DFT results

(010) B1 Rh2 surface (Pnma, No. 62), thickness t = 7.5 Å; r2SCAN+D3(BJ); surface energy per unit area: 2.49 J/m^2
(110) Co1 Fe1 Ti1 V1 surface (F-43m, No. 216), thickness t = 8.2 Å; BEEF-vdW (remark: doubtful: it includes the strain energy of another functional's geometry); surface energy per unit area: 2.28 J/m^2
(10-10) Co2 Mo1 surface (P63/mmc, No. 194), thickness t = 8.0 Å; MS1 (remark: doubtful: it includes the strain energy of another functional's geometry); surface energy per unit area: 2.62 J/m^2
(11-20) C2 Ga2 Mo1 Ta3 surface (P3m1, No. 156), thickness t = 7.7 Å; vdW-DF3-opt1 (remark: doubtful: it includes the strain energy of another functional's geometry); surface energy per unit area: 2.84 J/m^2
(100) Ag1 Au1 Pd1 Sc1 surface (I-4m2, No. 119), thickness t = 6.0 Å; r2SCAN meta-GGA; surface energy per unit area: 1.46 J/m^2
(110) Ag1 La2 O1 P2 surface (C2/m, No. 12), thickness t = 12.1 Å; MS0 (remark: doubtful: it includes the strain energy of another functional's geometry); surface energy per unit area: 1.03 J/m^2
(110) O2 Ta1 surface (I41/a, No. 88), thickness t = 3.4 Å; HSE06 hybrid DFT (remark: doubtful: it includes the strain energy of another functional's geometry); surface energy per unit area: 1.22 J/m^2
(110) fluorite-type RaF2 surface, thickness t = 6.7 Å; r2SCAN+D4+SOC; surface energy per unit area: 0.52 J/m^2